First-principles data

According to VASP (PBE, initial state), the H₂N-Si(NH)-Si-PH₂ dimer structure at ε = +2% has a right-atom Si 2p BE shift of 0.08 eV.
At the Quantum ESPRESSO (PBE, equivalent core) level, Br–Si–CH2–Si–F dimers shows a right-atom Si 2p BE shift of 1.13 eV.